DFT results

Calculations on a defect pair of a F-on-O substitution and a C-on-O substitution (FO–CO) in monoclinic HfO2 in #14 with r2SCAN (remark: C_O–F_O(+7) has rearranged away from the named sites; C_O–F_O(+7) may not be converged; the host may rearrange around C_O(+6); C_O(+6) may not be converged) yield a complex binding energy for (C_O–F_O)^{7+} formed from C_O^{6+} + F_O^{+} (isolated defects minus complex) of -1.30 eV.